Calculated properties

Within DFT (r2SCAN), Fe6Co4NiPt (space group C2/m) (remark: doubtful: it includes the strain energy of another functional's geometry) is found to have an energy of mixing ΔE_mix (reference states: Fe₃Co₂Ni and Fe₃Co₂Pt, both in space group Cmmm) of -8.022 meV/atom.